Simulation summary

formula; symmetry; functional; calculated minimum direct band gap [eV]
Cs2SiF6; Fm-3m; HSE06 hybrid DFT; 9.33